Simulation summary

HSE predicts that Co6 Fe1 Mn1 [Pmmm, no. 47] has a density of states within about 0.4 eV of the Fermi level of 0.311 states/eV per atom, a spin polarisation near the Fermi level of -36.51 % and a largest spin moment on one atom of 3.651 μB.